Computed values

r2SCAN predicts that BaLa₅Ga₃ (P1) has a D_calc of 5.69 g/cm3, a ΔE vs. competing phases of 22 meV per atom and a Fermi-level density of states of 0.76 per eV per atom.

Measurements on TaIr3 (Pm-3m) find a density of 20.6 g/cm³ (approximate). r2SCAN gives TaIr₃ (P6₃/mmc) (nonmagnetic calculation) a D_calc of 21.24 g/cm3, a cohesive energy of 8.07 eV/atom and a Fermi-level density of states of 0.332 per eV per atom.

r2SCAN predicts that Zn₂MoO₅ (P1̄) has a D_calc of 5.08 g/cm3, a ΔE vs. competing phases of 53 meV per atom and a cohesive energy of 4.69 eV/atom.

r2SCAN gives Na5LiB6O12 (C2) a D_calc of 2.50 g/cm3, a ΔE vs. competing phases of 23 meV per atom and a cohesive energy of 5.69 eV/atom.

r2SCAN gives MgCu₂Ag (P3) a D_calc of 7.23 g/cm3, a ΔE vs. competing phases of 16 meV per atom, a cohesive energy of 3.18 eV/atom and a Fermi-level density of states of 0.33 per eV per atom.

r2SCAN+U gives Cu₅FeSc₆O₁₃ (P6̄m2) a D_calc of 4.52 g/cm3 and a ΔE vs. competing phases of 13 meV per atom.

r2SCAN gives IrCu₂Ag (Fm3̄m) a D_calc of 13.11 g/cm3, a ΔE vs. competing phases of 275 meV per atom, a cohesive energy of 4.17 eV/atom and a Fermi-level density of states of 0.70 per eV per atom.

r2SCAN gives KAlBi (Immm) a D_calc of 4.12 g/cm3, a ΔE vs. competing phases of 156 meV per atom, a cohesive energy of 2.45 eV/atom and a Fermi-level density of states of 0.31 per eV per atom.

r2SCAN gives Cu2PtSi (P1) a D_calc of 11.40 g/cm3, a ΔE vs. competing phases of 86 meV per atom, a cohesive energy of 4.79 eV/atom and a Fermi-level density of states of 0.24 per eV per atom.

r2SCAN gives LaCo₂Cu₃ (P6/mmm) a D_calc of 8.20 g/cm3, a ΔE vs. competing phases of 32 meV per atom, a cohesive energy of 4.26 eV/atom and a Fermi-level density of states of 0.47 per eV per atom.

r2SCAN+U gives CoCrZrO₅ (P2₁/c) a D_calc of 5.77 g/cm3 and a ΔE vs. competing phases of 77 meV per atom.

r2SCAN predicts that SrGaSn₅ (Cmc2₁) has a D_calc of 5.73 g/cm3, a ΔE vs. competing phases of 89 meV per atom, a cohesive energy of 3.18 eV/atom and a Fermi-level density of states of 0.38 per eV per atom.

r2SCAN predicts that PdB (Fm3̄m) has a D_calc of 8.69 g/cm3, a cohesive energy of 4.72 eV/atom and a Fermi-level density of states of 0.37 per eV per atom.

r2SCAN+rVV10 predicts that Au₆AlP₃ (P1̄) has a D_calc of 12.02 g/cm3, a ΔE vs. competing phases of 65 meV per atom, a cohesive energy of 3.86 eV/atom and a Fermi-level density of states of 0.19 per eV per atom.

r2SCAN+rVV10 predicts that LuVBi2 (Cmcm) has a D_calc of 10.11 g/cm3, a ΔE vs. competing phases of 65 meV per atom, a cohesive energy of 4.07 eV/atom and a Fermi-level density of states of 0.38 per eV per atom.

Measurements on VN (phase not stated) find a density of 6.13 g/cm³ (cubic). Measurements on VN (rock-salt, Fm-3m) find a cohesive energy of 6.25 eV per atom. r2SCAN predicts that VN (P6₃/mmc) (nonmagnetic calculation) has a D_calc of 6.29 g/cm3, a cohesive energy of 5.95 eV/atom and a Fermi-level density of states of 0.541 per eV per atom.

r2SCAN gives VZnC (P3m1) a D_calc of 6.30 g/cm3, a ΔE vs. competing phases of 325 meV per atom, a cohesive energy of 4.67 eV/atom and a Fermi-level density of states of 0.27 per eV per atom.

r2SCAN+rVV10 predicts that HfTiSbSe₆ (C2/m) has a D_calc of 5.98 g/cm3, a ΔE vs. competing phases of 37 meV per atom and a cohesive energy of 4.40 eV/atom.

r2SCAN+rVV10 gives Hf₂CO₂ (P3̄m1) a D_calc of 11.50 g/cm3, a ΔE vs. competing phases of 161 meV per atom and a cohesive energy of 7.96 eV/atom.

r2SCAN gives Tl₇InO₁₂ (R3̄) a D_calc of 9.80 g/cm3, a ΔE vs. competing phases of 25 meV per atom and a cohesive energy of 3.42 eV/atom.

r2SCAN gives TaPt2B (P63/mmc) a D_calc of 17.35 g/cm3, a ΔE vs. competing phases of 412 meV per atom, a cohesive energy of 6.69 eV/atom and a Fermi-level density of states of 0.40 per eV per atom.

r2SCAN predicts that LiMnTaS₃ (P3m1) has a D_calc of 5.52 g/cm3, a ΔE vs. competing phases of 75 meV per atom and a cohesive energy of 4.87 eV/atom.

r2SCAN+rVV10 gives TiIr2O7 (Pnna) a D_calc of 8.63 g/cm3, a ΔE vs. competing phases of 78 meV per atom, a cohesive energy of 5.54 eV/atom and a Fermi-level density of states of 0.18 per eV per atom.

r2SCAN+rVV10 gives LaMg₂MnGaP₄ (P2₁/m) a D_calc of 3.56 g/cm3, a ΔE vs. competing phases of 175 meV per atom and a cohesive energy of 3.92 eV/atom.